Computed values

crystal  case  theory  remark  result
reaction of [Pt(NH3)(OH)4(H2O)] with NH3 in water to give [Pt(NH3)2(OH)4] and H2O  -  PBE0-D3(BJ)/SMD//B3LYP-D4 with no outer waters  not checked against measurements, and ωB97M-V/SMD's mean absolute error on binding constants is 9.3 log units  log K value for the reaction at 25 °C 13.6
the aqueous equilibrium [Ge(OH)5]⁻ + C4H6O5 ⇌ [Ge(C4H4O5)(OH)3]⁻ + 2 H2O  ligand, in any protonation state: L-malate  DLPNO-CCSD(T)/CBS//B3LYP-D4 plus ωB97M-V/SMD solvation with no outer waters  not checked against measurements, and ωB97M-V/SMD's mean absolute error on binding constants is 9.3 log units  log K value for the reaction at 25 °C 12.4
formation of [Ta(C2O4)3(H2O)2]⁻ and H2O from [Ta(C2O4)2(OH)2(H2O)]⁻ and C2H2O4 in aqueous media  ligand, in any protonation state: oxalate  PBE0-D3(BJ)/SMD//B3LYP-D4 with 12 explicit outer waters  not checked against measurements, and ωB97M-V/SMD's mean absolute error on binding constants is 2.5 log units; a species may have a lower form  log K value for the reaction at 25 °C 1.9
aqueous equilibrium [Hf(OH)4(H2O)2] + C4H4O4 + H2O ⇌ [Hf(C4H2O4)(OH)2(H2O)5]  ligand, in any protonation state: maleate  ωB97M-V/C-PCM//B3LYP-D4 with no outer waters  not checked against measurements, and ωB97M-V/SMD's mean absolute error on binding constants is 9.3 log units  log K value for the reaction at 25 °C 2.9
addition of neutral H4SiO4 to [Sb(H3SiO4)(OH)2] yielding [Sb(H3SiO4)2(OH)(H2O)] in aqueous medium  ligand, in any protonation state: silicate  LC-ωPBE-D3(BJ)/SMD//B3LYP-D4 with no outer waters  not checked against measurements, and ωB97M-V/SMD's mean absolute error on binding constants is 9.3 log units  log K value for the reaction at 25 °C -0.3
the aqueous equilibrium [WO4]²⁻ + C6H6O3 ⇌ [WO3(C6H5O3)(OH)]²⁻  ligand, in any protonation state: maltolate  r²SCAN-D4/SMD//B3LYP-D4 with 12 explicit outer waters  not checked against measurements, and ωB97M-V/SMD's mean absolute error on binding constants is 2.5 log units  log K value for the reaction at 25 °C 2.4
reaction [Hf(OH)4(H2O)2] + C6H15NO3 ⇌ [Hf(C6H12NO3)(OH)(H2O)2] + 3 H2O in aqueous solution  ligand, in any protonation state: triethanolamine  PBE0-D3(BJ)/SMD//B3LYP-D4 with 12 explicit outer waters  not checked against measurements, and ωB97M-V/SMD's mean absolute error on binding constants is 2.5 log units  log K value for the reaction at 25 °C 7.8
the aqueous equilibrium [ReO3(OH)(H2O)] + C4H6O6 ⇌ [ReO3(C4H5O6)(H2O)] + H2O  ligand, in any protonation state: L-tartrate  PBE0-D3(BJ)/SMD//B3LYP-D4 with 12 explicit outer waters  not checked against measurements, and ωB97M-V/SMD's mean absolute error on binding constants is 2.5 log units; a species may have a lower form  log K value for the reaction at 25 °C 4.1
the aqueous equilibrium [MoO(OH)3(H2O)] + HSO4⁻ + H⁺ ⇌ [MoO(SO4)(OH)(H2O)3]  ligand, in any protonation state: sulfate  ωB97M-V/C-PCM//B3LYP-D4 with no outer waters and a literature proton hydration energy  not checked against measurements, and ωB97M-V/SMD's mean absolute error on binding constants is 9.3 log units  log K value for the reaction at 25 °C -1.3
reaction [Zr(OH)4(H2O)2] + C4H6O5 ⇌ [Zr(C4H4O5)(OH)2(H2O)2] + 2 H2O in aqueous solution  ligand, in any protonation state: L-malate  ωB97M-V/SMD//B3LYP-D4 with 12 explicit outer waters  not checked against measurements, and ωB97M-V/SMD's mean absolute error on binding constants is 2.5 log units  log K value for the reaction at 25 °C 7.9; ΔrG° at 25 °C -45.0 kJ mol⁻¹
reaction [Zr(OH)4(H2O)2] + C5H9NO2 ⇌ [Zr(C5H8NO2)(OH)3(H2O)] + 2 H2O in aqueous solution  ligand, in any protonation state: L-prolinate  r²SCAN-D4/SMD//B3LYP-D4 with 12 explicit outer waters  not checked against measurements, and ωB97M-V/SMD's mean absolute error on binding constants is 2.5 log units  log K value for the reaction at 25 °C -0.9
formation of [Ge(C6H4O2)2(OH)(H2O)]⁻ and H2O from [Ge(C6H4O2)(OH)3]⁻ and C6H6O2 in aqueous media  ligand, in any protonation state: catecholate  ωB97M-V/SMD//B3LYP-D4 with no outer waters  not checked against measurements, and ωB97M-V/SMD's mean absolute error on binding constants is 9.3 log units  log K value for the reaction at 25 °C 1.4; ΔrG° at 25 °C -8.2 kJ mol⁻¹
reaction of [NbO(H3SiO4)(OH)2(H2O)2] with H4SiO4 in water to give [NbO(H3SiO4)2(OH)(H2O)2] and H2O  ligand, in any protonation state: silicate  ωB97M-V/C-PCM//B3LYP-D4 with no outer waters  not checked against measurements, and ωB97M-V/SMD's mean absolute error on binding constants is 9.3 log units  log K value for the reaction at 25 °C 1.6
ligand exchange between [Hf(HPO4)(OH)4(H2O)]²⁻ and H3PO4 in water (yielding [Hf(HPO4)(H2PO4)(OH)3(H2O)]²⁻ + H2O)  ligand, in any protonation state: phosphate  ωB97M-V/SMD//B3LYP-D4 with no outer waters  not checked against measurements, and ωB97M-V/SMD's mean absolute error on binding constants is 9.3 log units  log K value for the reaction at 25 °C 14.2; ΔrG° at 25 °C -81.3 kJ mol⁻¹
reaction [Si(C2O4)2(OH)2]²⁻ + C2H2O4 ⇌ [Si(C2O4)3]²⁻ + 2 H2O in aqueous solution  ligand, in any protonation state: oxalate  PBE0-D3(BJ)/SMD//B3LYP-D4 with no outer waters  not checked against measurements, and ωB97M-V/SMD's mean absolute error on binding constants is 9.3 log units  log K value for the reaction at 25 °C 10.4
ligand substitution [Zr(OH)2(H2O)6]²⁺ + C6H5NO2 ⇄ [Zr(C6H4NO2)(OH)(H2O)5]²⁺ + 2 H2O in aqueous medium  ligand, in any protonation state: picolinate  ωB97M-V/C-PCM//B3LYP-D4 with no outer waters  not checked against measurements, and ωB97M-V/SMD's mean absolute error on binding constants is 9.3 log units  log K value for the reaction at 25 °C 7.2
equilibrium [MoOF(OH)3(H2O)]⁻ + HF ⇌ [MoOF2(OH)2]⁻ + 2 H2O in aqueous solution  -  PBE0-D3(BJ)/SMD//B3LYP-D4 with no outer waters  not checked against measurements, and ωB97M-V/SMD's mean absolute error on binding constants is 9.3 log units  log K value for the reaction at 25 °C 10.4
reaction [WO(OH)3(H2O)2] + C3H4O4 ⇌ [WO(C3H2O4)(OH)(H2O)2] + 2 H2O in aqueous solution  ligand, in any protonation state: malonate  PBE0-D3(BJ)/SMD//B3LYP-D4 with 12 explicit outer waters  not checked against measurements, and ωB97M-V/SMD's mean absolute error on binding constants is 2.5 log units  log K value for the reaction at 25 °C 6.8
association of [WO3(OH)]⁻ with C6H6O in aqueous solution, yielding [WO2(C6H5O)(OH)2]⁻  ligand, in any protonation state: phenolate  r²SCAN-D4/SMD//B3LYP-D4 with 12 explicit outer waters  not checked against measurements, and ωB97M-V/SMD's mean absolute error on binding constants is 2.5 log units  log K value for the reaction at 25 °C -2.5
reaction [TaO(OH)3(H2O)2] + C6H9NO6 ⇌ [Ta(C6H6NO6)(OH)2(H2O)] + 3 H2O in aqueous solution  ligand, in any protonation state: nitrilotriacetate  ωB97M-V/SMD//B3LYP-D4 with 12 explicit outer waters  not checked against measurements, and ωB97M-V/SMD's mean absolute error on binding constants is 2.5 log units; a structure keeps a stray imaginary mode  log K value for the reaction at 25 °C 11.4; ΔrG° at 25 °C -64.9 kJ mol⁻¹
reaction [WO4]²⁻ + C2H4O3 ⇌ [WO2(C2H2O3)(OH)2]²⁻ in aqueous solution  ligand, in any protonation state: glycolate  r²SCAN-D4/SMD//B3LYP-D4 with no outer waters  not checked against measurements, and ωB97M-V/SMD's mean absolute error on binding constants is 9.3 log units  log K value for the reaction at 25 °C 5.6
the aqueous equilibrium [WO3(OH)]⁻ + C6H6O3 ⇌ [WO2(C6H5O3)(OH)2]⁻  ligand, in any protonation state: maltolate  ωB97M-V/SMD//B3LYP-D4 with no outer waters  not checked against measurements, and ωB97M-V/SMD's mean absolute error on binding constants is 9.3 log units  log K value for the reaction at 25 °C 3.0; ΔrG° at 25 °C -17.1 kJ mol⁻¹
reaction of [Hf(OH)2(H2O)6]²⁺ with C2H6O2 in water to give [Hf(C2H5O2)(OH)(H2O)6]²⁺ and H2O  ligand, in any protonation state: ethylene glycol  r²SCAN-D4/SMD//B3LYP-D4 with 12 explicit outer waters  not checked against measurements, and ωB97M-V/SMD's mean absolute error on binding constants is 2.5 log units  log K value for the reaction at 25 °C 0.1
reaction of [TeO(OH)2(H2O)2] with H4SiO4 in water to give [Te(H3SiO4)(OH)3(H2O)] and H2O  ligand, in any protonation state: silicate  ωB97M-V/SMD//B3LYP-D4 with 12 explicit outer waters  not checked against measurements, and ωB97M-V/SMD's mean absolute error on binding constants is 2.5 log units  log K value for the reaction at 25 °C -0.9; ΔrG° at 25 °C 4.9 kJ mol⁻¹
the aqueous equilibrium [TeO(OH)5]⁻ + C4H6O6 ⇌ [Te(C4H3O6)(OH)4]⁻ + 2 H2O  ligand, in any protonation state: L-tartrate  DLPNO-CCSD(T)/CBS//B3LYP-D4 plus ωB97M-V/SMD solvation with no outer waters  not checked against measurements, and ωB97M-V/SMD's mean absolute error on binding constants is 9.3 log units  log K value for the reaction at 25 °C 9.3
reaction [WO(OH)3(H2O)2] + C2H2O4 ⇌ [WO(C2O4)(OH)(H2O)2] + 2 H2O in aqueous solution  ligand, in any protonation state: oxalate  ωB97M-V/SMD//B3LYP-D4 with 12 explicit outer waters  not checked against measurements, and ωB97M-V/SMD's mean absolute error on binding constants is 2.5 log units  log K value for the reaction at 25 °C 6.0; ΔrG° at 25 °C -34.4 kJ mol⁻¹
addition of neutral C2H4O2 to [B(C2H3O2)(OH)2] yielding [B(C2H3O2)2(OH)(H2O)] in aqueous medium  ligand, in any protonation state: acetate  LC-ωPBE-D3(BJ)/SMD//B3LYP-D4 with no outer waters  not checked against measurements, and ωB97M-V/SMD's mean absolute error on binding constants is 9.3 log units  log K value for the reaction at 25 °C -6.8
ligand exchange [Sn(SO4)(OH)2(H2O)3] + HSO4⁻ + H⁺ → [Sn(HSO4)(SO4)(OH)(H2O)3] + H2O in water  ligand, in any protonation state: sulfate  r²SCAN-D4/SMD//B3LYP-D4 with no outer waters and a literature proton hydration energy  not checked against measurements, and ωB97M-V/SMD's mean absolute error on binding constants is 9.3 log units  log K value for the reaction at 25 °C -3.1
reaction [TaO(OH)3(H2O)2] + C6H6O3 ⇌ [Ta(C6H5O3)(OH)4] + 2 H2O in aqueous solution  ligand, in any protonation state: maltolate  PBE0-D3(BJ)/SMD//B3LYP-D4 with no outer waters  not checked against measurements, and ωB97M-V/SMD's mean absolute error on binding constants is 9.3 log units  log K value for the reaction at 25 °C 9.7
reaction [Hf(OH)6]²⁻ + C3H6O3 ⇌ [Hf(C3H4O3)(OH)4]²⁻ + 2 H2O in aqueous solution  ligand, in any protonation state: L-lactate  r²SCAN-D4/SMD//B3LYP-D4 with 12 explicit outer waters  not checked against measurements, and ωB97M-V/SMD's mean absolute error on binding constants is 2.5 log units; a structure keeps a stray imaginary mode  log K value for the reaction at 25 °C 10.0
the aqueous equilibrium [WO4]²⁻ + C6H5NO2 ⇌ [WO3(C6H4NO2)(OH)]²⁻  ligand, in any protonation state: picolinate  PBE0-D3(BJ)/SMD//B3LYP-D4 with no outer waters  not checked against measurements, and ωB97M-V/SMD's mean absolute error on binding constants is 9.3 log units  log K value for the reaction at 25 °C -0.4
the aqueous equilibrium [MoO(OH)3(H2O)] + H3PO4 ⇌ [MoO(H2PO4)(OH)2(H2O)2]  ligand, in any protonation state: phosphate  ωB97M-V/SMD//B3LYP-D4 with 12 explicit outer waters  not checked against measurements, and ωB97M-V/SMD's mean absolute error on binding constants is 2.5 log units  log K value for the reaction at 25 °C 4.5; ΔrG° at 25 °C -25.8 kJ mol⁻¹